At the DFT (LDA) level, a bilayer of H-WSTe (Te-W-S from the bottom) on MoSe2 in AbA AcA stacking (stacking listed bottom to top, anions in uppercase, layers strained to a common in-plane lattice constant) (remark: not checked against measurements) shows an energy relative to AbA BaB stacking of 86.48 meV per unit cell, a vertical separation between the closest atomic planes of neighboring layers of 3.913 Å and a dipole potential step (upper vacuum relative to lower vacuum) of -1273.9 mV. According to rev-vdW-DF2, a bilayer of MoSSe (S-Mo-Se from the bottom) midway between AbA BaB and AbA CbC stacking (anion positions in capital letters, lowest atomic plane first) (remark: not checked against measurements; sensitive to the choice of valence shells) has an energy relative to AbA BaB stacking of 23.09 meV per unit cell and a vertical separation between the closest atomic planes of neighboring layers of 3.230 Å. According to r²SCAN+rVV10, a bilayer of WSSe (Se-W-S from the bottom) on WSe2 with its upper layer shifted 7/12 of the cell's long diagonal from AbA AcA stacking (sites lettered from the bottom, anions in capitals, strained to a common lattice, AbA BaB is at 1/3) (remark: not checked against measurements) has an energy relative to AbA BaB stacking of 26.89 meV per unit cell, a vertical separation between the closest atomic planes of neighboring layers of 3.442 Å and a dipole potential step (upper vacuum relative to lower vacuum) of -697.4 mV. According to HSE06-D3(BJ) on r²SCAN+rVV10 geometries, a bilayer of WSSe (Se-W-S from the bottom) on WSSe (S-W-Se from the bottom) midway between AbA BaB and AbA CbC stacking (anion positions in capital letters, lowest atomic plane first) (remark: not checked against measurements; sensitive to the layer spacing, which this method didn't relax) has an energy relative to AbA BaB stacking of 44.50 meV per unit cell. According to DFT (LDA), the WSSe/MoSe$_{2}$ heterobilayer with AbA CbC stacking (top layer Se-W-S from the bottom up) (stacking listed bottom to top, anions in uppercase, layers strained to a common in-plane lattice constant) (remark: not checked against measurements) has an energy relative to AbA BaB stacking of 38.82 meV per unit cell, a vertical separation between the closest atomic planes of neighboring layers of 3.262 Å, a dipole potential step (upper vacuum relative to lower vacuum) of -644.0 mV, a rigid-layer shear mode frequency of 9.6 cm^-1 and a rigid-layer breathing mode frequency of 23.6 cm^-1. At the HSE06-D3(BJ) on r²SCAN+rVV10 geometries level, a bilayer of WSSe (Se-W-S from the bottom) on MoSSe (S-Mo-Se from the bottom) in AbA CbC stacking (sites lettered from the bottom, anions in capitals, strained to a common lattice) (remark: not checked against measurements; sensitive to the layer spacing, which this method didn't relax) shows an energy relative to AbA BaB stacking of 41.33 meV per unit cell.